Formula & Symmetry & System & Method & Bulk modulus [GPa] & lab value \\
\hline
CdHgTe$_{2}$ & P$\bar{4}$m2 & - & PBE+D3(BJ) & 40 & - \\
BrCd$_{4}$PTe$_{2}$ & Pmm2 & - & GGA-PBE & 26 & - \\
half-Heusler PtSbSc & - & - & MACE-MPA-0 (machine-learned potential) & 114 & - \\
cristobalite-type AlO$_{4}$P & I$\bar{4}$ & - & LDA & 18 & AlO4P (berlinite, P3121): bulk modulus = 29.3 GPa (298 K, adiabatic, constant electric field) \\
Hf2TaNbC4 & C2/m & - & MACE-MPA-0 (machine-learned potential) & 320 & - \\
CGePb$_{2}$ & Pmn2$_{1}$ & - & PET-OMAD-S (machine-learned potential) & 56 & - \\
AlGa$_{3}$P$_{3}$Sb & P3m1 & - & LDA & 74 & - \\
Hg$_{4}$SeTe$_{3}$ & P$\bar{4}$m2 & - & Stillinger-Weber (force field) & 44 & - \\
cubic BaO$_{3}$Zr & Pm$\bar{3}$m & on the lattice of SrZrO3 & GGA-PBE & 179 & - \\
BiGaInP & Pmm2 & - & LDA & 56 & - \\
LiScN2Br2 & P21/c & - & PET-MAD-S 1.6 (machine-learned potential) & 38 & - \\
Al$_{3}$O$_{6}$Sc & R$\bar{3}$ & - & GGA-PBEsol & 180 & - \\
S$_{3}$Te$_{2}$Zn$_{5}$ & R3m & - & Stillinger-Weber (force field) & 104 & - \\
HfMoN$_{2}$ & P$\bar{3}$m1 & - & PET-OMat-S (machine-learned potential) & 273 & - \\
SbAlP2 & Cm & - & MACE-MPA-0 (machine-learned potential) & 40 & - \\
AlGaSb$_{2}$ & P$\bar{4}$m2 & - & r2SCAN+rVV10 & 57 & - \\